DFT results

Al at the Fe position (site 1 of 4) in Fe7Co (P4/mmm) (1/28 substitution) was studied in PBEsol, where its density of states within about 0.4 eV of the Fermi level equals 0.831 states/eV per atom, its spin polarisation near the Fermi level equals 19.33 %, its net spin moment of the cell equals 68.15 μB and its largest spin moment on one atom equals 2.449 μB.